Computed values

| crystal | symmetry | method | energy of mixing from Al4PSb3 and Al4AsSb3 in the Pmm2 structure [meV/atom] |
|---|---|---|---|
| ordered AlAs0.125P0.125Sb0.75 | No. 38 | PBEsol | 0.235 |